Calculated properties

With LDA, we obtain for BaSrCuO₂Br (R3̄m) (superlattice period 2 + 2) a formation energy of -2.30 eV atom⁻¹.

With SCAN, we obtain for a 2D form of ScGaS₃ (remark: doubtful: it includes the strain energy of another functional's geometry) a formation energy of -1.48 eV atom⁻¹.

With PET-OMat-S (machine-learned potential), we obtain for CsSnClBr2 (P4/mmm) a formation energy of -1.45 eV atom⁻¹.

Calculations on a sheet of InBiPBr with PBE+D3(BJ) yield a formation energy of -0.22 eV atom⁻¹.

Calculations on Mn2FePdNi4 (P-4m2) (2 + 2 superlattice) with MACE-MPA-0 (machine-learned potential) yield a formation energy of -0.05 eV atom⁻¹.

Calculations on MgCdHg₄Se₆ (C2) (superlattice period 2 + 2) with PBEsol yield a formation energy of -0.39 eV atom⁻¹.

With PET-OMat-S (machine-learned potential), we obtain for wurtzite MgSe (P63mc) a formation energy of -1.26 eV atom⁻¹. Measurements on MgSe (phase not stated) find a formation enthalpy of -272.9 kJ/mol.

With PBE, we obtain for In2Al2PNSb2 (P3m1) (1 + 1 superlattice) a formation energy of -0.06 eV atom⁻¹.

Calculations on Al₃P₂As (Cm) with PBEsol+D3(BJ) (remark: doubtful: it includes the strain energy of another functional's geometry) yield a formation energy of -0.45 eV atom⁻¹.

With TPSS, we obtain for PbSiGe2 (R3m) (remark: doubtful: it includes the strain energy of another functional's geometry) a formation energy of 0.27 eV atom⁻¹.

Calculations on Cu₂AgIn (P4/mmm) with PBEsol yield a formation energy of 0.01 eV atom⁻¹.

Calculations on Bi₂ScAlO₆ (R3) (superlattice period 2 + 2) with RPBE (remark: doubtful: it includes the strain energy of another functional's geometry) yield a formation energy of -1.99 eV atom⁻¹.